Simulation summary

gallium mononitride, Pt_Ga defect, charge +1, spin 1, about Cs symmetry, nucleus: Ga with 4 N at 1.93 to 1.99 Å, 3.16 Å from the atom with the most spin, mean of 2 alike / HSE06 (remark: the ground state is unsure; the isotropic part lacks core polarization) / isotropic hyperfine parameter a(⁶⁹Ga): -10.8 MHz / axial hyperfine coupling constant b of ⁶⁹Ga (with A∥ = a + 2b): 0.48 MHz
β-Ga2O3 in C2/m, C on O's site next to Li on Ga's site, charge +1, spin 1/2, on the Ga site with 6 O at a mean 2.00 Å and the O site with 4 Ga at a mean 2.01 Å, about Cs symmetry, nucleus: Ga with 3 O at 1.83 to 1.84 Å and 1 C at 2.01 Å, 2.01 Å from the atom with the most spin / r²SCAN on HSE06 geometries (remark: this charge is never the stable one; the isotropic part lacks core polarization; in a test radical the isotropic part was over 25% off the all-electron value) / isotropic hyperfine parameter a(⁶⁹Ga): 415 MHz / axial hyperfine coupling constant b of ⁶⁹Ga (with A∥ = a + 2b): 17.5 MHz